DFT results

1. amorphous InGaZnO4 of low density (4.75 g/cm³), O atom (bonded to 1 In, 1 Ga and 1 Zn; 3.37 Å from the defect) at interstitial H (charge +1; as a hydroxyl; nearest metals Ga at 2.4 Å, In at 2.6 Å, Zn at 2.8 Å, Ga at 3.2 Å and Zn at 3.3 Å): r2SCAN (remark: such values missed their lab check; a learned potential made the glass) C_Q(¹⁷O) 3.70 MHz, electric-field-gradient (EFG) asymmetry η 0.74
2. amorphous In-Ga-Zn-O (In:Ga:Zn = 3:1:2), O atom (bonded to 1 In, 2 Ga and 1 Zn; 3.07 Å from the defect) at interstitial H (charge -1; as a hydroxyl; nearest metals Ga at 2.4 Å, In at 2.6 Å, Zn at 2.7 Å, In at 2.7 Å and In at 2.9 Å): HSE06 on r2SCAN geometries (remark: such values missed their lab check; a learned potential made the glass; metals trap two of the electrons, and in HSE06 such forms are almost never as stable as charge +1; includes a lasting rearrangement of the glass) C_Q(¹⁷O) 2.41 MHz
3. amorphous In-Ga-Zn-O (In:Ga:Zn = 2:3:1), O atom (bonded to 1 In and 3 Ga; 2.61 Å from the defect) at an O vacancy holding one H (charge -1; as H on metal; the missing O was bonded to 1 In and 2 Ga; nearest metals Ga at 1.8 Å, Ga at 1.8 Å, In at 2.1 Å, Ga at 3.6 Å and Ga at 3.6 Å): LAK on r2SCAN geometries (remark: such values missed their lab check; a learned potential made the glass; it may ionize in a larger cell; metals trap two of the electrons, and in HSE06 such forms are almost never as stable as charge +1) C_Q(¹⁷O) 1.68 MHz
4. amorphous In-Ga-Zn-O (In:Ga:Zn = 5:1:3), O atom (bonded to 1 In and 3 Zn; 3.79 Å from the defect) at interstitial H (charge -1; as a hydroxyl; nearest metals Zn at 2.4 Å, In at 2.6 Å, Zn at 2.6 Å, In at 2.7 Å and Zn at 2.9 Å): HSE06 on r2SCAN geometries (remark: such values missed their lab check; a learned potential made the glass; it may ionize in a larger cell; metals trap two of the electrons, and in HSE06 such forms are almost never as stable as charge +1; includes a lasting rearrangement of the glass) C_Q(¹⁷O) 3.01 MHz
5. amorphous In-Ga-Zn-O (In:Ga:Zn = 4:1:1), O atom (bonded to 3 In; 3.55 Å from the defect) at an O vacancy (charge 0; the missing O was bonded to 3 In and 1 Zn; nearest metals In at 1.9 Å, In at 2.0 Å, In at 2.4 Å, Zn at 2.7 Å and Ga at 3.6 Å): LAK on r2SCAN geometries (remark: such values missed their lab check; a learned potential made the glass; it may ionize in a larger cell; the sign means little, as η is near 1) C_Q(¹⁷O) 4.52 MHz
6. amorphous In-Ga-Zn oxide (In:Ga:Zn = 4:2:3), O atom (neighbours Zn at 1.94 Å (which has 4 O), Ga at 1.99 Å (5 O), In at 2.06 Å (5 O); 2.38 Å from the defect) at an O vacancy holding one H (charge -1; as H on metal; the missing O was bonded to 3 In and 1 Zn; nearest metals In at 2.2 Å, In at 2.2 Å, Zn at 2.3 Å, In at 2.3 Å and Ga at 3.2 Å): LAK on r2SCAN geometries (remark: such values missed their lab check; a learned potential made the glass; it may ionize in a larger cell; metals trap two of the electrons, and in HSE06 such forms are almost never as stable as charge +1; the sign means little, as η is near 1) C_Q(¹⁷O) 4.04 MHz, electric-field-gradient (EFG) asymmetry η 0.95
7. amorphous In2O3, O atom (bonded to 4 In at 2.05 to 2.29 Å), defect-free, quenched sample 3: HSE06 on r2SCAN geometries (remark: such values missed their lab check; a learned potential made the glass) C_Q(¹⁷O) -2.03 MHz
8. amorphous In-Ga-Zn-O (In:Ga:Zn = 1:2:1), O atom (bonded to 3 Ga and 1 Zn at 1.84 to 2.27 Å), no defects, quench #3: LAK on r2SCAN geometries (remark: such values missed their lab check; a learned potential made the glass) C_Q(¹⁷O) 3.97 MHz